We ran DD-PBE0 on HSE06 geometries on vanadium on the Hf site in monoclinic hafnium oxide (P21/c, monoclinic) (charge 0, spin 1/2, about C1 symmetry, nucleus: V with 7 O at 1.84 to 2.34 Å, part of the defect and with the most spin) and found that its net spin on the atom (in its Voronoi cell) is 1.016 electrons.